Computed values

1. K2Cu2MnCl6 [C2/m]: r²SCAN+U+rVV10 electrons per atom (filled shells, K 3p) 6.0, band centre from the valence band top (filled shells, K 3p) -13.49 eV, electrons per atom (filled shells, Cu 3d) 9.8, band centre from the valence band top (filled shells, Cu 3d) -0.96 eV, electrons per atom (filled shells, Mn 3d) 5.2, band centre from the valence band top (filled shells, Mn 3d) -4.03 eV
2. Mg(AsF6)2 [P-1]: r²SCAN+rVV10 electrons per atom (filled shells, As 4s) 0.6, band centre from the valence band top (filled shells, As 4s) -8.54 eV, electrons per atom (filled shells, As 4p) 0.9, band centre from the valence band top (filled shells, As 4p) -4.71 eV, electrons per atom (filled shells, F 2p) 5.6, band centre from the valence band top (filled shells, F 2p) -1.87 eV
3. Sc8MnGa2 [Immm]: r²SCAN electrons per atom (filled shells, Ga 4p) 3.0, band centre from the Fermi level (filled shells, Ga 4p) -1.96 eV
4. AgMn3(CO3)4 [R32]: r²SCAN+U electrons per atom (filled shells, O 2p) 4.8, band centre from the Fermi level (filled shells, O 2p) -4.64 eV
5. La2PdSn3 [Cm]: r²SCAN electrons per atom (filled shells, La 5d) 2.2, band centre from the Fermi level (filled shells, La 5d) -2.02 eV, electrons per atom (filled shells, La 4f) 0.1, band centre from the Fermi level (filled shells, La 4f) -1.47 eV, electrons per atom (filled shells, Pd 4d) 9.3, band centre from the Fermi level (filled shells, Pd 4d) -3.18 eV
6. monoclinic GdAl3(BO3)4 [C2]: r²SCAN electrons per atom (filled shells, B 2p) 1.0, band centre from the valence band top (filled shells, B 2p) -4.73 eV, electrons per atom (filled shells, O 2p) 5.0, band centre from the valence band top (filled shells, O 2p) -2.99 eV
7. TiRhSi2 [Pnma]: r²SCAN electrons per atom (filled shells, Ti 3d) 3.0, band centre from the Fermi level (filled shells, Ti 3d) -2.34 eV, electrons per atom (filled shells, Rh 4d) 8.4, band centre from the Fermi level (filled shells, Rh 4d) -4.13 eV, electrons per atom (filled shells, Si 3p) 2.8, band centre from the Fermi level (filled shells, Si 3p) -4.89 eV
8. La2Mg3 [P4/mmm]: r²SCAN electrons per atom (filled shells, La 5d) 2.8, band centre from the Fermi level (filled shells, La 5d) -1.11 eV, electrons per atom (filled shells, La 4f) 0.1, band centre from the Fermi level (filled shells, La 4f) -0.63 eV